- WO2 in I4_1/amd: TM (remark: doubtful) DOS within ~0.2 eV of EF 0.282 states/eV per atom
- La2NAs in P4/nmm: optPBE-vdW formation enthalpy -1.48 eV per atom